Calculated properties

lanthanum, (0001) film, ~15 Å thick
functional: GGA-PBEsol
lattice constant a: 3.658 Å
mean distance to the nearest neighbour: 3.605 Å
height between the outermost atoms: 11.88 Å

CoIrZr$_{2}$ [Cmcm, orthorhombic]
functional: r2SCAN meta-GGA
lattice constant a: 3.339 Å
lattice constant b: 19.62 Å
lattice constant c: 4.250 Å
density: 10.34 g/cm³
mean distance to the nearest neighbour: 2.715 Å
mean distance from Ir to its 11 nearest neighbours: 2.906 Å

CaSr$_{3}$F$_{8}$ [I4/mmm, tetragonal], Bi on the Ca site, 1 out of 4
functional: r2SCAN meta-GGA
lattice constant a: 5.720 Å
lattice constant c: 11.56 Å
mean distance from the doped site to its 8 nearest neighbours: 2.553 Å
change in volume per atom: 1.857 %

A15 Cr$_{3}$Ge
functional: GGA-PBEsol
lattice constant a: 4.529 Å
experiment: a = 4.632 Å (A15)